Calculated properties

Task: estimate the harmonic transition-state theory on rev-vdW-DF2 result for SiF2I2* dissociation to SiFI2* + F* on Si-terminated PtSi(011) (cell axes ordered b < a < c) (remark: this method missed its lab check on barriers; a lower path, on which other bonds change too, may exist; further bonds break past the saddle).
Answer: log10 of the rate constant of the forward reaction in s⁻¹ at 200 °C 6.3, log10 of the rate constant of the forward reaction in s⁻¹ at 300 °C 7.5, log10 of the rate constant of the forward reaction in s⁻¹ at 400 °C 8.3, base-10 logarithm of the per-site reverse rate constant in s⁻¹ at 300 °C and unit coverages -4.1 and log10 of the reaction probability per gas-surface collision at 300 °C -5.8

Task: estimate the r2SCAN+rVV10 result for a substitutional Mn impurity at the In site in zinc-blende indium(III) phosphide.
Answer: net atomic charge of Mn from Bader analysis, defect charge state 0 1.04 e and net atomic charge of Mn from Bader analysis, defect charge state -1 1.02 e

Q: What does r2SCAN + SOC + Boltzmann transport with a constant mean free path give for B2 YCd (structure optimized with r2SCAN) (remark: the same calculation in r2SCAN missed its lab check)?
A: The 295 K Hall concentration (unsigned, from the mean Hall coefficient) is 4.19 ×10²² cm⁻³ and the carrier Hall mobility normalised to a mean free path of 1 nm at 295 K is 1.13 cm²/(V s).

Task: estimate the ωB97X-D3(BJ) result for gaseous H2SO4⁻ (doublet, in loosely held pieces, anion of: sulfuric acid).
Answer: ZPE 0.984 eV, harmonic frequency of the softest vibrational mode 36 cm-1 and highest normal-mode frequency (harmonic) 3786 cm-1

Q: What does hybrid DFT (HSE06) give for interstitial Ti in 4H-SiC (P63mc) (4H polytype, charge +2, spin 1, about C3v symmetry, nucleus: Ti with 6 C at 2.09 to 2.34 Å and 6 Si at 2.22 to 2.53 Å, part of the defect and with the most spin) (remark: transition-metal guests' couplings missed their lab check; the orbital term is left out, and may be large)?
A: The axial component of the ⁴⁷Ti hyperfine tensor, (A∥ − a_iso)/2 is 3.53 MHz.

Q: What does r2SCAN+rVV10 give for (cyclopentadienyl)tris(dimethylamido)hafnium adsorbed on a full inhibitor layer of acetylacetone (enol) (bound by Hacac → C5H7O2* + ½ H2; 2.7 per nm²) on bare W(110) surface (1.48 nm² surface unit cell) (remark: not checked against measurements)?
A: The molecular ΔE_ads (negative for binding) is -0.81 eV.

Task: estimate the scalar-relativistic r2SCAN result for an isolated pair of neutral Mg and Kr atoms (lowest electronic state found, spin-unrestricted).
Answer: total spin squared ⟨S²⟩ at an interatomic distance of 1.1 Å 0.00, total spin squared ⟨S²⟩ at an interatomic distance of 1.2 Å 0.00, total spin squared ⟨S²⟩ at an interatomic distance of 1.3 Å 0.00, total spin squared ⟨S²⟩ at an interatomic distance of 1.4 Å 0.00, total spin squared ⟨S²⟩ at an interatomic distance of 1.5 Å 0.00 and total spin squared ⟨S²⟩ at an interatomic distance of 1.6 Å 0.00

Q: What does DFT (PBEsol) give for the RP-type layered perovskite Sr2TiO4 (single-domain I4/mmm phase at 0 K, (001) thin film with -1% in-plane biaxial strain, axes as in the undistorted RP cell, a ≤ b, strain held fixed) (remark: the same calculation in r2SCAN+rVV10 missed its lab check)?
A: The effective out-of-plane k value over ±1 MV/cm is 21.2, the P(1 MV/cm) − P(0) along the film normal is 1.79 μC/cm2 and the out-of-plane energy storage density at 1 MV/cm is 0.89 J/cm³.

Q: What does DFT (r2SCAN) give for near-interface oxygen vacancy in a-HfO2/a-Al2O3 (0.1 Å into the amorphous Al2O3 from interface 1, total charge 0, reaction: the O vacancy + H2 → 2 H on its cations) (remark: one path at one site in one model; not checked against measurements)?
A: The energy change of the reaction (products minus reactants) is -1.19 eV.

Task: estimate the DFT (r2SCAN) result for a Ga atom (bonded to 4 O; 3.88 Å from the defect) at an O vacancy (charge +2; the missing O was bonded to 1 Ga and 2 Zn; nearest metals Ga at 2.5 Å, Zn at 2.8 Å, Zn at 2.9 Å, In at 3.0 Å and Ga at 3.7 Å) in amorphous InGaZnO4 with a low mass density of 4.75 g cm⁻³ (remark: such values missed their lab check; a learned potential made the glass; the sign means little, as η is near 1).
Answer: ⁷¹Ga quadrupole coupling constant (C_Q) -9.3 MHz and EFG tensor asymmetry 0.95

Task: estimate the rev-vdW-DF2 result for an Rh_6 cluster adsorbed on the α-cristobalite SiO2(101) surface at a coverage of 4.9 single silanols/nm² (best structure from the search, no reaction with the substrate) (remark: the same calculation in r2SCAN+rVV10 missed its lab check; may include a change of the surface itself; rests on an intact structure that is metastable against reacting with the surface).
Answer: dissociation energy for loss of one atom as an isolated adatom 2.83 eV, energy required to break up into separate 4- and 2-atom clusters on the surface 3.89 eV and energy required to break up into separate 3- and 3-atom clusters on the surface 4.12 eV

Q: What does rev-vdW-DF2 give for *BH2Cl → *BHCl + *H over Cu(111)?
A: The breaking B-H bond distance at the TS is 1.89 Å, the imaginary frequency of the transition state (magnitude, rigid slab) is 629 cm-1, the q_Bader(ads) at the TS is -0.39 e and the change in forward activation energy on including zero-point energy is -0.11 eV.

Task: estimate the r2SCAN+rVV10 result for a Co atom (in C4CoO4; bonded to 4 C, and to Si of the surface; Co-C 1.75 to 2.02 Å, Co-surface Si 2.28 Å) of reacted Co2(CO)8 (split into 2 × C4CoO4 (on Co and Si)) on bare CoSi2(111), ending in a Si-Co-Si trilayer (coverage 0.91 per nm²) (remark: other products may be lower).
Answer: height above the topmost non-hydrogen atom of the adsorbate-free surface 2.1 Å

Task: estimate the r2SCAN on HSE06 geometries result for a substitutional Fe impurity at the Al site in α-aluminium oxide (charge +2, spin 3/2, about C3 symmetry, nucleus: Al with 6 O at 1.82 to 2.03 Å, 2.68 Å from the atom with the most spin) (remark: the isotropic part lacks core polarization).
Answer: ²⁷Al isotropic hyperfine coupling constant 1.63 MHz and axial part b of the aluminum-27 hyperfine interaction (A∥ = A_iso + 2b) 1.03 MHz

Task: estimate the rev-vdW-DF2 result for P2 adsorbed on Al/Co-terminated CoAl(110).
Answer: d_min(P–Al), adsorbate P to surface Al 2.38 Å, d_min(P–Co), adsorbate P to surface Co 2.18 Å and P–P bond distance in the adsorbate 2.32 Å

Q: What does ωB97M-V/SMD//B3LYP-D4 give for the aqueous oxidation of the In-Sb bond of InCl2(H2O)-SbH2 (a cluster model of InSb) by Br2 (3 further explicit waters, etchant at 1 mol/L, one-step oxidation) (remark: this method missed its lab check; rough, as its top isn't a saddle; B3LYP-D4 and ωB97M-V disagree, so the saddle may be misplaced; the metal has fewer neighbors than in many solids, so may react far more easily than its film; the metal may hold too few waters; ωB97M-V's barriers on metals are below measured ones)?
A: The ΔG‡ at 25 °C (maximum rise in G from the reactants or any prior minimum) is 43.7 kJ mol⁻¹ and the base-10 logarithm of the per-bond Eyring rate in s⁻¹ at 25 °C and an etchant concentration of 1 mol L⁻¹ is 5.1.